DFT results

CeNa₂Se₄Tl (P2/m)
functional: r2SCAN+rVV10
net moment: 0.1 μB per atom

Al₄Pt₃RuY₂ (P4̄m2)
functional: DFT-r2SCAN
resistivity times mean free path along worst axis: 24.3 ×10⁻¹⁶ Ω m²

Hf2Rh3Al9 (C2/c)
functional: DFT-r2SCAN
energy of formation: -0.8 eV per atom

Ni5Ga3 (Pbam)
functional: DFT-r2SCAN
mean Bader basin volume (Ni): 11.5 Å³
mean Bader basin volume (Ga): 11.4 Å³

Ge₂Li₂Rh (R3̄m)
functional: DFT-r2SCAN
field gradient Vzz (Li): -0.07 ×10²¹ V/m²
field gradient's asymmetry (Li): 0.00
quadrupole coupling size (Li): 0.069 MHz
highest NQR line (Li): 0.035 MHz
field gradient Vzz (Rh): 1.74 ×10²¹ V/m²
field gradient's asymmetry (Rh): 0.00

Cl₈In₂KTl (I4̄)
functional: r2SCAN+rVV10
energy of formation: -1.6 eV per atom

GaHf₂Ti (P4/mmm)
functional: DFT-r2SCAN
resistivity times mean free path along worst axis: 17.5 ×10⁻¹⁶ Ω m²

La2AlRhO6 (Fm-3m)
functional: DFT-r2SCAN
electrons per atom (filled shells, Rh 4d): 7.2
band centre from the valence band top (filled shells, Rh 4d): -2.86 eV
electrons per atom (filled shells, O 2p): 5.0
band centre from the valence band top (filled shells, O 2p): -4.03 eV

O₆PbRu₂ (P3̄1m)
functional: DFT-r2SCAN
distance to the next valence band of its spin: 0.38 eV

HgLaPd (P6̄2m)
functional: DFT-r2SCAN
states at the Fermi level: 0.70 per eV per atom

AuCoLa₂N (P4/mmm)
functional: DFT-r2SCAN
electrons per atom (filled shells, La 5d): 2.1
band centre from the Fermi level (filled shells, La 5d): -2.60 eV
electrons per atom (filled shells, La 4f): 0.2
band centre from the Fermi level (filled shells, La 4f): -2.25 eV
electrons per atom (filled shells, Co 3d): 7.6
band centre from the Fermi level (filled shells, Co 3d): -2.30 eV

Co₂La₂Mg (Immm)
functional: DFT-r2SCAN
nearest neighbours (Co–Co): 2.24 Å
nearest neighbours (Mg–Co): 2.86 Å
nearest neighbours (La–Co): 3.07 Å